Calculated properties

iridium dioxide (space group No. 136), B interstitial (B$_\text{i}$), minimum-energy position, 4 O around B, α-B (rhombohedral) as the B source
functional: r2SCAN meta-GGA
remark: not checked against measurements
solution energy (without zero-point energy): -0.57 eV

rock-salt MgO with 2 Sc for Mg and 1 Mg vacancy in 16 formula units, lowest arrangement found, stress-free, space group Fmm2, pseudocubic axes a ≤ b ≤ c
functional: DFT-LDA
remark: the same calculation in PBEsol on the r2SCAN+rVV10 structure missed its lab check
optical permittivity along a: 3.39
optical permittivity along b: 3.39
optical permittivity along c: 3.39

SiH$_3$Cl(a) → SiH$_2$Cl(a) + H(a) on Si-terminated NbSi$_2$(10$\bar{1}$2) predosed to a coverage of 9.1 Cl atoms/nm², slab cell with a surface area of 1.53 nm²
functional: rev-vdW-DF2
remark: this method missed its lab check on clean surfaces' barriers; the surface itself rearranges; the layer rearranges into a lower form than its reference; an adsorbed state may be short-lived; the layer has a lower arrangement that the search missed; counts from the reactant's rearranged layer; the top may be too high, as its layer is in a higher form than the reactant's; the search may have missed a lower arrangement of the layer; may include a further rebuilding of the surface; the barrier may be far too high, as the top wasn't joined to the reactant; no saddle, as the path falls straight to the products
energy of the proposed path's top above the adsorbed reactant: 0.65 eV

H in fcc Cu: grain-boundary diffusion, Σ9 (221)[1$\bar{1}$0] symmetric tilt
functional: RPBE
remark: the same calculation in r2SCAN missed its lab check
energy of the substitutional H above the most stable state of H there: 0.49 eV
energy of the interstitial H above the most stable state of H there: 0.00 eV

(2×1) Si(001) with H termination everywhere else, band of the antisymmetric Ge-H stretch of GeH2 bonded to two Ge (one mode per cell) at the reacting site after the step Ge2H6(g) → Ge2H5* + H* (at the two atoms of one dimer (bare Si and bare Ge)), 2.4 nm² per periodic cell
functional: rev-vdW-DF2
remark: not checked against measurements; the product may have lower forms
infrared intensity (per cell, field normal to the surface): 3.4 km/mol

rhodium silicide (space group No. 62), Pd diffusion by exchange with a vacancy, Si sublattice, paired with V_Si, lattice parameters b < a < c
functional: RPBE on r²SCAN geometries
remark: not checked against measurements
solute-vacancy binding energy (positive if they attract): 0.42 eV

α-cristobalite SiO2(101) with 2.4 OSiMe3 and 2.4 OH per nm², etch step (*O)Si(CH3)3 + HF(g) + H2O(g) → (*O)SiF(CH3)2 + CH4(g) + H2O(g) (HF replacing CH3, with H2O as the proton's relay), 1.63 nm² cell
functional: RPBE//r²SCAN+rVV10
remark: r2SCAN+rVV10 missed its lab check on barriers; a higher saddle may lie on the way
activation barrier (from the adsorbed state): 2.58 eV
transition-state energy (relative to the separated reactants): 2.09 eV
reverse barrier (from the adsorbed products): 3.84 eV

surface-hydroxylated (0001) α-Al$_2$O$_3$ (areal density of bridging OH = 15.3 nm⁻²), C atom (in a molecule with no bond to the surface; bonded to 2 C and Si) of intact adsorbed SiPh(OMe)3, adsorbate coverage of 0.73 per nm²
functional: PBEsol ΔSCF on r²SCAN+rVV10 geometries
remark: its lab check passed, but had no case like this
core-level C 1s binding energy (from the vacuum level of the adsorbate-free surface, calibrated to one measured line): 289.43 eV

HfO$_2$ (amorphous, 6.7 surface OH per nm²), N atom (in C6H17HfN2O; bonded to 2 C and Hf; one of 2 alike) of the adsorbed product of the step O-Hf(NEtMe)3* + H2O → O-Hf(NEtMe)2(OH)* + HNEtMe (earlier: Hf(NEtMe)4 binds at O-H and loses NEtMe as HNEtMe), adsorbate coverage of 0.84 per nm²
functional: r²SCAN ΔSCF on r²SCAN+rVV10 geometries
remark: not checked against measurements; one small patch, and a learned potential made the glass; the product may have lower forms
core-level N 1s binding-energy shift (relative to N bonded to 2 C and Hf in gaseous Hf(NEtMe)4): -1.06 eV
initial-state part of the N 1s shift (relative to N bonded to 2 C and Hf in gaseous Hf(NEtMe)4): -0.26 eV
final-state (screening) part of the N 1s shift (relative to N bonded to 2 C and Hf in gaseous Hf(NEtMe)4): -0.80 eV

the aqueous cleavage of the Si-N bond of Si(NH2)2(OH)-NH2 (a cluster model of silicon nitride) by HF with H3PO4, 3 further explicit waters, etchant at 1 mol/L, its parts already together, associative path
functional: LC-ωPBE-D3(BJ)/SMD//B3LYP-D4
remark: this method missed its lab check; in ωB97M-V/SMD it lies below a neighboring minimum, so is no barrier from that side
Gibbs energy of the second transition state relative to the separated reactants (2 H transfers, 25 °C): -38.6 kJ/mol
Gibbs energy of the third transition state relative to the separated reactants (H transfer, 25 °C): -83.1 kJ/mol
Gibbs energy of the fifth transition state relative to the separated reactants (2 H transfers, 25 °C): -110.9 kJ/mol

adsorbed Mn monomer on clean TaN(100) (cubic, distorted)
functional: transition-state theory on RPBE with rev-vdW-DF2's prefactor
remark: the same calculation in r2SCAN+rVV10 missed its lab check on barriers; a soft, vacancy-free slab, unlike the real crystal; the prefactor is assumed, and may be tenfold off
rate per path of hopping in the second easiest direction (25 °C): 4.5e+06 s⁻¹
rate per path of hopping in the second easiest direction (100 °C): 6.2e+07 s⁻¹
rate per path of hopping in the second easiest direction (250 °C): 1.2e+09 s⁻¹
rate per path of hopping in the second easiest direction (400 °C): 6.6e+09 s⁻¹

aluminum arsenide, vacancy–Te complex (Vac$_\text{Al}$–Te$_\text{As}$), minimum-energy configuration at every charge state
functional: DD-r²SCAN
remark: the spin is unsure; not checked against measurements
relaxation volume (charge 0): 2.9 Å³
slope of the formation energy with tensile biaxial strain in the (001) plane (charge 0, minimum over orientations): -41 meV/%
slope of the formation energy with tensile biaxial strain in the (001) plane (charge 0, maximum over orientations): -2 meV/%
slope of the formation energy with tensile strain under uniaxial stress along [110] (charge 0, minimum over orientations): -38 meV/%
slope of the formation energy with tensile strain under uniaxial stress along [110] (charge 0, maximum over orientations): 2 meV/%